Computed values

Within DFT-HSE06, O vacancy with added F near the amorphous HfO2/amorphous InGa3Zn2O8 interface (0.2 Å from interface 1 on the amorphous HfO2 side) (remark: one site in one model; includes a wider rearrangement of the stack; a lower structure may be missing; not checked against measurements) is found to have a detachment energy of fluorine as a free atom when the Fermi level lies at the valence band edge of amorphous InGa3Zn2O8 of 1.49 eV, a binding energy Eb referenced to an isolated F atom, positive for a bound state, for the Fermi level at the middle of the amorphous InGa3Zn2O8 band gap of 2.92 eV and an energy released on binding a free F atom, with the Fermi level at the conduction-band minimum of amorphous InGa3Zn2O8 of 4.35 eV.

Within HISS, N_O+F near the a-SiO2/a-InGaZnO4 interface (model 2) (6.4 Å from interface 1 on the amorphous InGaZnO4 side) (remark: one site in one model; includes a wider rearrangement of the stack; an unsure charge correction; not checked against measurements) is found to have an E_bind of F (isolated-atom reference, positive = stable against loss of the atom), same charge +3 with and without the atom of 3.32 eV and a binding energy Eb referenced to an isolated F atom, positive for a bound state, for the Fermi level at the middle of the amorphous InGaZnO4 band gap of 2.23 eV.